DFT (r2SCAN) run on Pb₃SSe₂(0 1 0) surface (C2/c, no. 15), 12.8 Å film finished: mean distance to the closest neighbouring atom = 2.819 Å, distance between the top and bottom atomic planes of the slab = 10.95 Å, closest atom–atom distance = 2.755 Å
vdW-DF-cx run on Y2FeIr4P3 (C222), Au substituting for Ir (site 2 of 3), 1 in 12 finished: density of states N(E) averaged over approximately EF ± 0.4 eV = 0.439 states/eV per atom, degree of spin polarisation around EF = 3.77 %, total spin moment per cell = 7.498 μB, maximum local spin moment = 2.360 μB
DFT (PBEsol) run on ordered SrMg₀.₈Zn₀.₂ (P4/mmm, no. 123), Ga substitutional on Zn (Ga_Zn), 1 in 4 finished: density of states N(E) averaged over approximately EF ± 0.4 eV = 0.829 states/eV per atom
hybrid DFT (HSE06) run on Ti₂PtNiSi₂ (R3m, no. 160) finished: calculated largest spacing between adjacent energy levels near the Fermi level = 1.282 eV, calculated energy gap between occupied and unoccupied states = 1.282 eV
DFT (PBEsol) run on Sc₅Bi₄Se(0 0 1) surface (I4/mmm, no. 139), 14.6 Å film finished: vacuum work function = 3.98 eV
hybrid DFT (HSE06) run on BaCaZnNSb (P2₁/m, no. 11) finished: energy of mixing ΔE_mix (reference states: Ca₂ZnNSb and Ba₂ZnNSb, both in space group P21/m) = -15.20 meV/atom
DFT (r2SCAN) run on LaCo2Zn5 (Immm) finished: atomic volume = 16.1 A^3/atom
hybrid DFT (HSE06) run on MnAu₅Cu (P4/mmm, no. 123) (remark: doubtful) finished: degree of spin polarisation around EF = -4.50 %
DFT (r2SCAN) run on Ti₃NbRu₃Co (Amm2, no. 38), neutral Ru vacancy defect (Vac_Ru) (next to 2 Co, 2 Nb, 4 Ru and 6 Ti), 32-atom cell finished: mean outward displacement of first-shell atoms from the defect site = -0.032 Å, maximum host-atom displacement = 0.093 Å
AM05 run on YPd2Al (P63/mmc), neutral Al-on-Y antisite, 32-atom cell finished: density of states N(E) averaged over approximately EF ± 0.4 eV = 0.523 states/eV per atom
DFT (r2SCAN) run on Ba4CaZn (P4/mmm) finished: density of states N(E) averaged over approximately EF ± 0.4 eV = 1.319 states/eV per atom, modulus of rigidity (Hill average) = 6.98 GPa, E_VRH = 17.52 GPa, c11 = 26.49 GPa, c12 = 2.05 GPa, c13 = 8.27 GPa
DFT (r2SCAN) run on ordered Sn₀.₆Ge₀.₄ (I-4m2, no. 119), neutral Ge antisite on the Sn site (Ge_Sn) (site 2 of 3), 30-atom cell finished: density of states N(E) averaged over approximately EF ± 0.4 eV = 0.066 states/eV per atom
DFT (PBEsol) run on Ca2GaAl (Cmcm), Pb substituting for Ga, 1 in 8 finished: energy of substitution = 0.09 eV
vdW-DF3-opt2 run on TaNi₂Cu (Pmmn, no. 59) finished: calculated Eg = 0.00 eV
DFT-LDA run on MgZrN₂(1 0 0) surface (Pnma, no. 62), 9.6 Å film finished: electron affinity (EA) = 2.76 eV
hybrid DFT (HSE06) run on In5N3As2 (R-3m) finished: calculated Eg = 0.00 eV
rev-vdW-DF2 run on WSi (P4/nmm), (001) surface, 11.2 Å film finished: density of states N(E) averaged over approximately EF ± 0.2 eV = 0.836 states/eV per atom
DFT (r2SCAN) run on AgCu₂PS₄ (Pmn2₁, no. 31), Ca substitutional on Ag (Ca_Ag), 1 in 4 finished: energy of substitution = -2.35 eV
DFT (PBEsol) run on Pb2TaRuO6 (R-3), (11-20) surface, 5.6 Å film finished: E_vac − E_VBM = 4.11 eV
r2SCAN+SOC run on Au₃Al₃Se₅S (Cm, no. 8) finished: energy of mixing ΔE_mix (reference states: AuAlS₂ and AuAlSe₂, both in space group R-3m) = 7.144 meV/atom
DFT (PBEsol) run on NdCo₂P₂ (I4/mmm, no. 139) finished: magnetic moment per atom = 0.90 μ_B/atom
hybrid DFT (HSE06) run on Be2SSe (P-4m2), As substituting for S, 1 in 16 finished: energy of substitution = 3.29 eV
optPBE-vdW run on Cu₂MnGeS₄ (I-42m, no. 121), Cd substitutional on Cu (Cd_Cu), 1 in 8 (remark: doubtful: it includes the strain energy of another functional's geometry) finished: energy of substitution = 0.11 eV
DFT (r2SCAN) run on Rh3Te8 (R-3), Se substituting for Te (4-fold site), 1 in 24 finished: unit cell dimension a = 9.219 Å, lattice parameter c = 11.10 Å, average nearest-neighbor distance at the 4-coordinate dopant site = 2.693 Å, lattice volume change on a per-atom basis = -1.031 %
DFT (PBEsol) run on ordered Hf₀.₂₅Zr₀.₇₅Si₂ (Cm, no. 8) finished: E_f = -0.74 eV/atom
r2SCAN+SOC run on La3PdGa3Ge2 (P-62m), (10-10) surface, 12.5 Å film finished: density of states N(E) averaged over approximately EF ± 0.2 eV = 0.494 states/eV per atom
HISS run on ordered Zr₀.₅Ti₁.₅B (Cm, no. 8) finished: density of states N(E) averaged over approximately EF ± 0.4 eV = 0.454 states/eV per atom, energy of mixing ΔE_mix (reference states: Zr₂B and Ti₂B, both in space group C2/m) = 54.84 meV/atom
DFT (r2SCAN) run on Ti2Si3 (Fmmm), Zr substituting for Ti (11-fold site), 1 in 12 finished: energy of substitution = -0.47 eV
DFT (PBEsol) run on Cu₂ZnSnS₄ (I-4, no. 82), Sc substitutional on Sn (Sc_Sn), 1 in 4 finished: energy of substitution = -2.74 eV
MS0 run on Zr4Bi2Sb (I-42d) finished: density of states N(E) averaged over approximately EF ± 0.4 eV = 0.732 states/eV per atom
DFT (PBEsol) run on trigonal Li₂ZrF₆(10-11) surface, 6.3 Å film finished: electron affinity (EA) = 3.05 eV
DFT (r2SCAN) run on VNbO₄(1 0 0) surface (Cmm2, no. 35), 9.9 Å film finished: vacuum work function = 4.43 eV